First-principles data

- monoclinic hafnia [P21/c, monoclinic], Nb–Sc complex (NbHf–ScHf), charge 0, atom: O with 1 Nb at 1.88 Å, 1 Sc at 2.16 Å and 1 Hf at 2.19 Å, 1.9 Å from the defect: r2SCAN ground-state Bader charge of O -1.19 e, shift in the QTAIM atomic charge of O from its value in the defect-free crystal 0.10 e
- α-cristobalite SiO2(101) surface with 2.4 OSi(CH3)3 and 2.4 OH groups per nm², O atom (in a molecule with no bond to the surface; bonded to H and O; donating an H bond to O; one of 2 alike) of intact adsorbed H2O2, coverage 0.61 per nm²: r2SCAN on r2SCAN+rVV10 geometries (remark: one of several forms of this termination; at best metastable, as a reacted form is lower) Bader charge on O in the ground state -0.64 e, full span of initial-state O 1s XPS shifts within the set of like atoms (highest − lowest) 0.20 eV